Computed values

Task: estimate the r2SCAN result for V2O5 (space group I4/mmm).
Answer: DOS within ~0.2 eV of EF 0.248 states/eV per atom

Q: What does optB88-vdW give for HfSnTe₄ (space group P3̄m1)?
A: The DOS within ~0.2 eV of EF is 0.341 states/eV per atom, the Voigt–Reuss–Hill shear modulus is 11.77 GPa, the Young's modulus (Voigt–Reuss–Hill average) is 30.72 GPa, the elastic tensor component C11 is 68.48 GPa, the elastic tensor component C12 is 24.71 GPa and the elastic tensor component C13 is 12.81 GPa.

Q: What does r2SCAN give for Pd5Ge2Si3 (space group C2/m)?
A: The DOS within ~0.2 eV of EF is 0.328 states/eV per atom.

Q: What does PBE give for CuGaS₂ (copper gallium sulfide) (space group P3m1) (ε_biax = +1% in the (101̄0) plane) (remark: doubtful: the average over energy may be far from the value at the Fermi level itself, and can even change the other way)?
A: The DOS within ~0.2 eV of EF is 0.139 states/eV per atom.

Task: estimate the vdW-DF-C09 result for SnGe (space group Imm2) (+1% biaxial strain in the (001) plane, other dimensions held).
Answer: DOS within ~0.2 eV of EF 0.065 states/eV per atom

Q: What does PBEsol give for SnPb₂CGe₂ (space group I4̄m2)?
A: The DOS within ~0.2 eV of EF is 0.290 states/eV per atom.

Q: What does r2SCAN give for CuGaO₂ (copper gallium oxide) (space group R3m)?
A: The DOS within ~0.2 eV of EF is 0.362 states/eV per atom and the mean Fermi velocity ⟨vF⟩ is 1.705 10⁵ m/s.

Task: estimate the PBEsol result for TaW₂N₃ (space group Amm2) (ε_biax = +1.5% in the (100) plane).
Answer: DOS within ~0.2 eV of EF 0.464 states/eV per atom, strain-induced change in total energy 10.27 meV per atom and average in-plane stress (tensile positive) 10.42 GPa

Q: What does PBEsol give for Nb₂GeSn (space group P6̄m2)?
A: The DOS within ~0.2 eV of EF is 0.872 states/eV per atom.

Q: What does PBE give for FeCo₃B₄ (space group Pm) (+1.5% strain along the [001] axis, no transverse cell relaxation)?
A: The DOS within ~0.2 eV of EF is 0.514 states/eV per atom, the spin polarization P close to the Fermi level is -45.57 %, the largest single-site spin moment (m_max) is 1.094 μ_B, the strain-induced change in total energy is 2.134 meV per atom and the uniaxial tensile stress (negative in compression) is 5.662 GPa.

Q: What does PBEsol give for L11 CuPt (keeping the NiPt lattice) (remark: doubtful)?
A: The DOS within ~0.2 eV of EF is 0.411 states/eV per atom.

Q: What does PBE give for FeS (iron(II) sulfide) (space group Pnma)?
A: The DOS within ~0.2 eV of EF is 0.709 states/eV per atom and the total energy with respect to the P63/mmc structure is -38.04 meV per atom.

Q: What does r2SCAN give for Co₃PdSi₄ (space group R3) (4 GPa)?
A: The DOS within ~0.2 eV of EF is 0.402 states/eV per atom.

Q: What does LAK give for PbGe₇ (space group P3m1)?
A: The DOS within ~0.2 eV of EF is 0.084 states/eV per atom.

Task: estimate the rVV10 result for RuIr₅ (space group C2/m) (-1.2% strain applied along the [001] axis).
Answer: DOS within ~0.2 eV of EF 0.849 states/eV per atom

Q: What does PBEsol give for MnBC (space group P-6m2)?
A: The DOS within ~0.2 eV of EF is 0.316 states/eV per atom, the mean Fermi velocity ⟨vF⟩ is 4.674 10⁵ m/s, the spin polarization P close to the Fermi level is -41.41 % and the largest single-site spin moment (m_max) is 3.356 μ_B.